compound & symmetry & method & remark & result \\
\hline
InBiTe2 & R3m, no. 160 & PBE0-1/3+SOC & - & theoretical widest gap near the Fermi level 1.059 eV; theoretical gap between filled and empty levels 1.059 eV \\
Mn3Fe2Co3 & Pmm2, no. 25 & PBEsol & doubtful & mean distance from Co to its 12 nearest neighbours 2.421 Å \\